{"formula": "ordered Sn0.125Ge0.625Si0.25", "sg": "P3m1, no. 156", "xc": "r2SCAN+D3(BJ)", "density of states within about 0.2 eV of the Fermi level [states/eV per atom]": 0.057}
{"formula": "InGa3N2As2", "sg": "Pm, no. 6", "xc": "WC", "density of states within about 0.2 eV of the Fermi level [states/eV per atom]": 0.112}
{"formula": "TiSi", "sg": "Cmmm, no. 65", "xc": "PBE", "density of states within about 0.2 eV of the Fermi level [states/eV per atom]": 0.566, "mean Fermi velocity [10⁵ m/s]": 4.461}
{"formula": "Hf2ZrNbN4", "sg": "Cmmm, no. 65", "xc": "PBE", "density of states within about 0.2 eV of the Fermi level [states/eV per atom]": 0.374}
{"formula": "C11b NbSi2", "xc": "SCAN", "density of states within about 0.2 eV of the Fermi level [states/eV per atom]": 0.288, "mean Fermi velocity [10⁵ m/s]": 7.337}
{"formula": "NaLaTiTaO6", "sg": "F-43m, no. 216", "xc": "revTPSS", "remark": "doubtful", "density of states within about 0.2 eV of the Fermi level [states/eV per atom]": 0.211}
{"formula": "CuZnO2", "sg": "P3m1", "xc": "LDA", "density of states within about 0.2 eV of the Fermi level [states/eV per atom]": 0.620, "mean Fermi velocity [10⁵ m/s]": 2.294}
{"formula": "Co2Cu", "sg": "I4/mcm", "xc": "PW91", "density of states within about 0.2 eV of the Fermi level [states/eV per atom]": 1.087, "spin polarisation near the Fermi level [%]": -70.52, "largest spin moment on one atom [μB]": 1.685}
{"formula": "TiC", "sg": "P6_3/mmc, no. 194", "case": "+2% biaxial strain in the (10-10) plane", "xc": "r2SCAN", "density of states within about 0.2 eV of the Fermi level [states/eV per atom]": 0.100}
{"formula": "VWS2Se2", "sg": "P-6m2, no. 187", "case": "on the lattice of TaWS2Se2", "xc": "LDA", "density of states within about 0.2 eV of the Fermi level [states/eV per atom]": 0.353, "spin polarisation near the Fermi level [%]": -12.90, "largest spin moment on one atom [μB]": 0.653}
{"formula": "CoCuAl2", "sg": "P4/mmm, no. 123", "xc": "MS2", "density of states within about 0.2 eV of the Fermi level [states/eV per atom]": 0.317, "mean Fermi velocity [10⁵ m/s]": 6.669, "spin polarisation near the Fermi level [%]": -10.35, "largest spin moment on one atom [μB]": 0.763}
{"formula": "PtCoOSe", "sg": "R3m, no. 160", "xc": "PBEsol", "remark": "doubtful", "density of states within about 0.2 eV of the Fermi level [states/eV per atom]": 0.415}
{"formula": "MgReSbBi", "sg": "I4/mmm, no. 139", "xc": "PBE", "remark": "doubtful", "density of states within about 0.2 eV of the Fermi level [states/eV per atom]": 0.773}
{"formula": "WPI", "sg": "P-6m2, no. 187", "case": "on the lattice of WPBr", "xc": "LDA", "density of states within about 0.2 eV of the Fermi level [states/eV per atom]": 0.557}
{"formula": "B2 CoFe", "sg": "Pm-3m, no. 221", "case": "at 3 GPa", "measured": "CoFe (Pm-3m) at ambient pressure: ordered moment 2.8 μB (for Fe, ordered alloy, approximate, neutron diffraction and magnetization)", "xc": "r2SCAN+rVV10", "density of states within about 0.2 eV of the Fermi level [states/eV per atom]": 0.360, "mean Fermi velocity [10⁵ m/s]": 6.412, "spin polarisation near the Fermi level [%]": -29.36, "largest spin moment on one atom [μB]": 3.012}
{"formula": "Mn2Co3Ni3", "sg": "Pmm2", "case": "+6.75% shear strain between [100] and [001]", "xc": "r2SCAN", "density of states within about 0.2 eV of the Fermi level [states/eV per atom]": 0.729, "spin polarisation near the Fermi level [%]": -33.65, "largest spin moment on one atom [μB]": 3.347}
{"formula": "PbSi3", "sg": "P-4m2", "xc": "r2SCAN", "density of states within about 0.2 eV of the Fermi level [states/eV per atom]": 0.039}
{"formula": "HfZr2N3", "sg": "P-3m1", "case": "-3% biaxial strain in the (0001) plane", "xc": "r2SCAN", "density of states within about 0.2 eV of the Fermi level [states/eV per atom]": 0.281}
{"formula": "ordered Hf0.5Ti0.5B", "sg": "P2_1/m, no. 11", "case": "-0.5% biaxial strain in the (001) plane", "xc": "SCAN", "density of states within about 0.2 eV of the Fermi level [states/eV per atom]": 0.465}
{"formula": "rutile TaO2", "case": "-0.5% biaxial strain in the (001) plane", "xc": "LDA", "density of states within about 0.2 eV of the Fermi level [states/eV per atom]": 0.393}
{"formula": "ordered NbAs0.25P0.75", "sg": "Cm, no. 8", "xc": "r2SCAN+rVV10", "remark": "doubtful", "density of states within about 0.2 eV of the Fermi level [states/eV per atom]": 0.140}
{"formula": "Ru2CoNiPt4", "sg": "R-3m", "xc": "PBEsol", "density of states within about 0.2 eV of the Fermi level [states/eV per atom]": 1.456, "spin polarisation near the Fermi level [%]": -18.52, "largest spin moment on one atom [μB]": 1.716}
{"formula": "Fe6PtCo", "sg": "P4/mmm, no. 123", "case": "-3% biaxial strain in the (110) plane", "xc": "PBEsol", "density of states within about 0.2 eV of the Fermi level [states/eV per atom]": 0.709, "spin polarisation near the Fermi level [%]": -37.87, "largest spin moment on one atom [μB]": 2.649, "mean in-plane stress, positive in tension [GPa]": -6.725}
{"formula": "PbSi3C2Ge2", "sg": "P3m1, no. 156", "xc": "PBEsol", "density of states within about 0.2 eV of the Fermi level [states/eV per atom]": 0.220}
{"formula": "Co3Ni2Ag", "sg": "P-3m1, no. 164", "xc": "PW91", "density of states within about 0.2 eV of the Fermi level [states/eV per atom]": 1.183, "spin polarisation near the Fermi level [%]": -71.24, "largest spin moment on one atom [μB]": 1.778}
{"formula": "RhNi2", "sg": "P-3m1, no. 164", "xc": "PBEsol", "density of states within about 0.2 eV of the Fermi level [states/eV per atom]": 1.610, "mean Fermi velocity [10⁵ m/s]": 2.754, "spin polarisation near the Fermi level [%]": -39.90, "largest spin moment on one atom [μB]": 0.735, "Drude plasma energy (mean over directions) [eV]": 6.771, "Drude plasma energy (in the basal plane) [eV]": 6.987}
{"formula": "Cu2InSb", "sg": "Pmma, no. 51", "xc": "LDA", "density of states within about 0.2 eV of the Fermi level [states/eV per atom]": 0.328}
{"formula": "Mn4FeNiB4", "sg": "C2/m, no. 12", "xc": "PBEsol", "density of states within about 0.2 eV of the Fermi level [states/eV per atom]": 0.895, "spin polarisation near the Fermi level [%]": 15.55, "largest spin moment on one atom [μB]": 1.655}
{"formula": "MoCo2", "sg": "Fd-3m", "case": "+2.4% biaxial strain in the (001) plane, other dimensions held", "xc": "rev-vdW-DF2", "density of states within about 0.2 eV of the Fermi level [states/eV per atom]": 1.672, "spin polarisation near the Fermi level [%]": -28.78, "largest spin moment on one atom [μB]": 0.736}
{"formula": "rock-salt TmN", "xc": "r2SCAN+D4", "remark": "not the ground state", "density of states within about 0.2 eV of the Fermi level [states/eV per atom]": 2.246, "mean Fermi velocity [10⁵ m/s]": 1.007, "spin polarisation near the Fermi level [%]": -98.77, "largest spin moment on one atom [μB]": 1.797}
{"formula": "MnSbO3", "sg": "R3m, no. 160", "case": "-3% biaxial strain in the (0001) plane", "xc": "PBEsol", "remark": "doubtful", "density of states within about 0.2 eV of the Fermi level [states/eV per atom]": 0.151, "spin polarisation near the Fermi level [%]": 74.13, "energy relative to the unstrained cell [meV/atom]": 19.12}
{"formula": "Sn2Si2CGe3", "sg": "R3m, no. 160", "case": "-1% biaxial strain in the (0001) plane", "xc": "PBEsol", "density of states within about 0.2 eV of the Fermi level [states/eV per atom]": 0.099, "energy relative to the unstrained cell [meV/atom]": 2.404, "mean in-plane stress, positive in tension [GPa]": -1.735}